DFT results

| Crystal | Symmetry | Theory | Result |
|---|---|---|---|
| Ho₄S₃ (01-18) | R-3m, #166 | r²SCAN | specific surface energy 0.8 J/m2 |
| CaCu₂O₄ | I4₁/a, #88 | r2SCAN+U | E_f -1.5 eV/atom |